DFT results

* (110)-oriented MoPtPdNi surface (P4mm), 5.7 Å film: hybrid DFT (HSE06) calculated band gap 0.0 eV